Within r2SCAN+U, Li2BaMnV2O8 in P-3, no. 147 is found to have a mean voltage of taking out all its Li of 3.48 V. Within r2SCAN+U, LiCuVF7 in C2, no. 5 is found to have a mean voltage of taking out all its Li of 5.05 V. Within r2SCAN+U, LiMn(CO3)2 in P-1, no. 2 is found to have a mean voltage of taking out all its Li of 4.52 V. Within r²SCAN, LiRhGa2 in Fm-3m, no. 225 is found to have a mean voltage of taking out all its Li of 0.83 V and a size of the swelling with its Li of 10.9 %. Within r²SCAN, LiCa2Ga in Fm-3m, no. 225 (element: Li) is found to have a mean voltage of taking out all its Li of 0.39 V and an energy above rivals once emptied of Li of 122 meV per atom.